compound & system & method & remark & mean adsorption energy per adsorbate at 13.0 per nm² (negative values mean binding) [eV] & mean adsorption energy per adsorbate at 14.9 per nm² (negative values mean binding) [eV] \\
\hline
NO adsorbed on N/Ti-terminated TiN(100) & 1.07 nm² cell & RPBE//rev-vdW-DF2 & not checked against measurements; the surface itself rearranges & -0.91 & -0.75 \\